Simulation summary

* Mg3ZrPt2 (#26): PBEsol density of states within about 0.4 eV of the Fermi energy 0.511 states/eV per atom
* Sc5In2Al (I4/mmm), (100) surface, 4.5 Å film: r2SCAN computed bandgap 0.00 eV
* MnIn2SnO6 (#148): PBEsol (remark: not the ground state) density of states within about 0.4 eV of the Fermi energy 0.168 states/eV per atom, degree of spin polarisation around E_F 87.99 %, largest on-site spin moment 4.162 μ_B
* Ti2ZnO (P21/m), neutral N interstitial, 32-atom cell: r2SCAN+D3(BJ)-ATM density of states within about 0.4 eV of the Fermi energy 0.610 states/eV per atom